At the r2SCAN+rVV10 level, I-covered NiAl(110) at a coverage of 4.3 I atoms/nm², starting from the clean surface (cell area 0.92 nm²) (remark: from a provisional projection) shows a mean I-Ni ICOHP (added I bonded to 1 Al and 2 Ni) of -0.98 eV, a mean I-Ni bond order ICOBI (added I bonded to 1 Al and 2 Ni) of 0.19, a mean I-Al ICOHP (added I bonded to 1 Al and 2 Ni) of -2.62 eV and a mean I-Al bond order ICOBI (added I bonded to 1 Al and 2 Ni) of 0.43.